Calculated properties

With DFT (r2SCAN), we obtain for an ordered alloy with arsenic at a site fraction x = 1/32 on the silicon sublattice of Si (elemental silicon) [Fd3̄m, No. 227] (neutral Si31As cell of symmetry I-43m, in shear on (111) along [11-2], other stresses relaxed) a strain normal to the plane (at 1.4% shear strain) of 0.0 %, a strain normal to the plane (at 3.5% shear strain) of 0.0 %, a strain normal to the plane (at 7% shear strain) of 0.3 %, a strain normal to the plane (at 10.5% shear strain) of 0.5 %, a strain normal to the plane (at 14% shear strain) of 0.5 % and a strain normal to the plane (at 17.5% shear strain) of 0.6 %.
With DFT (r2SCAN), we obtain for an ordered alloy with germanium at a site fraction x = 1/8 on the aluminum sublattice of AlN (aluminium nitride) [P6₃mc, No. 186] (wurtzite structure, neutral Al7GeN8 cell of symmetry P3m1, in shear on (10-10) along [-12-10], other stresses relaxed) (remark: run without spin, though a magnetic state lies lower at the highest stress) a strain normal to the plane (at 1.4% shear strain) of 0.2 %, a strain normal to the plane (at 2.4% shear strain) of 0.3 %, a strain normal to the plane (at 3.5% shear strain) of 0.4 %, a strain normal to the plane (at 7% shear strain) of 0.7 %, a strain normal to the plane (at 10.5% shear strain) of 1.2 % and a strain normal to the plane (at 14% shear strain) of 1.8 %.